First-principles data

r²SCAN with a full core hole gives an O atom (neighbours Zn at 1.97 Å (which has 4 O), Ga at 2.01 Å (6 O), In at 2.11 Å (5 O), In at 2.54 Å (5 O)) in amorphous form of InGaZnO₄ (non-defective cell, melt-quench realization 5, spectrum broadened by 1 eV, photon energies calibrated using the experimental ZnO peak) (remark: such values missed their lab check; a learned potential made the glass) an O K-edge XAS peak position (5th of 5 peaks) of 546.1 eV.